First-principles data

LDA run on Ge1 W1 (P6̄m2, no. 187) finished: calculated band gap = 0.0 eV
PET-MAD-S 1.6 (machine-learned potential) run on Al3 N1 P2 (Imm2, no. 44) (remark: without LO-TO splitting) finished: highest zone-center phonon = 658 cm⁻¹
SevenNet-0 (machine-learned potential) run on Hf1 N4 Ti2 Zr1 (P4mm, no. 99) finished: shear modulus (Hill average) = 118.1 GPa, Young's modulus (Hill average) = 313.2 GPa, elastic constant C11 = 464.9 GPa, elastic constant C12 = 284.0 GPa, elastic constant C13 = 195.6 GPa, elastic constant C33 = 436.8 GPa
GGA-PBEsol run on C2 Si1 Zr1 (R3m, no. 160), +1.5% uniaxial strain along [0001] finished: electron effective mass = 0.49 electron masses
GGA-PBEsol run on anatase (TiO₂), at 7.5 GPa finished: electron effective mass = 0.52 electron masses; vs experiment: TiO2 (anatase, I41/amd) at ambient pressure: electron mass 1 m_e (approximate)
r²SCAN run on Ta2Si (I4/mcm) finished: resistivity times mean free path, ρλ (along c) = 14.60 10⁻¹⁶ Ω m²
PET-OMAD-S (machine-learned potential) run on Si1 Sn1 (R3̄m, no. 166) finished: elastic constant C44 = 15.12 GPa, Poisson's ratio (Hill average) = 0.350, Vickers hardness (empirical estimate) = 2.641 GPa, longitudinal speed of sound in a polycrystal = 4.062 km/s, transverse speed of sound in a polycrystal = 1.950 km/s, elastic Debye temperature = 218.9 K
r²SCAN run on LiNbO2 (P63/mmc), at 4 GPa finished: electron effective mass = 1.54 electron masses